DFT results

[LAK with a full core hole on r²SCAN geometries] amorphous InGaZnO4, O atom (neighbours Zn at 1.95 Å (which has 5 O), In at 2.07 Å (5 O), In at 2.08 Å (6 O)), defect-free, quenched sample 7, 1 eV broadening, energy scale calibrated to ZnO's measured peak (remark: such values missed their lab check; a learned potential made the glass): X-ray absorption onset E_onset at the O K edge (0.25 Mb criterion) = 531.08 eV, center of mass of the O K-edge XAS spectrum between 528 and 548 eV = 538.24 eV, location of the 1st of 5 maxima in the O K-edge absorption cross-section = 533.5 eV, energy position of oxygen K-edge XANES peak 2 of 5 = 534.8 eV, O K-edge absorption peak energy (3rd of 5 peaks) = 538.6 eV, photon energy of the 4th of 5 absorption maxima at the oxygen K edge = 540.8 eV